Computed values

the (100) Pd<sub>2</sub>LaSb<sub>2</sub> surface (P4/nmm, No. 129) (9.3 Å thick film) was studied in PBE (remark: doubtful: it includes the strain energy of another functional's geometry), where its surface energy equals 0.6 J/m2.
Within PET-MAD-S 1.6 (machine-learned potential), a sheet of ordered SnS<sub>0.5</sub>SeTe<sub>0.5</sub> (Pm, No. 6) (1L nanosheet) (remark: doubtful: it includes the strain energy of another functional's geometry) is found to have a formation energy of -0.3 eV/atom.